Computed values

Within PBEsol, CuAlI4 [I-4] is found to have a calculated smallest direct gap of 2.527 eV. AgCd2AlO4 [I-42m] was studied in PBEsol+SOC, where its calculated band gap equals 0.0 eV. Within AM05, TiMoPtAl5 [Pmm2] is found to have a volume of 15 Å³ per atom. ZrRhAl2 [Cmcm] was studied in PET-OMat-S (machine-learned potential), where its shear modulus (Hill average) equals 52.68 GPa, its Young's modulus (Hill average) equals 139.2 GPa, its Poisson's ratio (Hill average) equals 0.321, its longitudinal speed of sound in a polycrystal equals 5.754 km/s, its transverse speed of sound in a polycrystal equals 2.954 km/s and its elastic Debye temperature equals 382.6 K. Na2HgSiS2Se2 [Fmm2] was studied in PET-MAD-S 1.6+D3(BJ) (machine-learned potential) (remark: without LO-TO splitting), where its highest zone-center phonon frequency equals 498 cm⁻¹. Within r2SCAN, Zn2RhCu [P4mm] is found to have a density of 9.439 g/cm³, a mean distance to the nearest neighbour of 2.520 Å, a lattice constant a of 3.067 Å, a lattice constant c of 5.559 Å and a mean distance from the Zn site to its 12 nearest neighbours of 2.696 Å. Pd3Si2 [R-3m] ((0001)-plane biaxial strain: +1.2%) was studied in HSE06, where its volume equals 15 Å³ per atom. Within HSE06, L21 ScCu2In ((001)-plane biaxial strain: +2%) is found to have a lowest optical phonon at the zone centre (negative if imaginary) of 111.2 cm⁻¹. Ag2ZnSiS2Se2 [Fmm2] was studied in TASK, where its mean electron effective mass equals 0.23 electron masses. Ba2SrH3O3Br3 [R3] (uniaxial strain ε = +2% along [11-20]) was studied in PBEsol, where its volume equals 21 Å³ per atom. CoCuSn4 [P4/mmm] was studied in r2SCAN, where its volume equals 21 Å³ per atom. Br [P21/c] was studied in LDA, where its calculated band gap equals 0.9 eV.